DFT results

Ru replacing Al in aluminium nitride (charge 0, spin 1/2, about C1 symmetry, nucleus: Al with 4 N at 1.88 to 1.90 Å, 3.13 Å from the atom with the most spin) was studied in PBEsol on HSE06 geometries (remark: the isotropic part lacks core polarization), where its isotropic hyperfine parameter a for ²⁷Al equals 12.2 MHz and its ²⁷Al dipolar hyperfine coupling b (A∥ = a_iso + 2b) equals 0.91 MHz.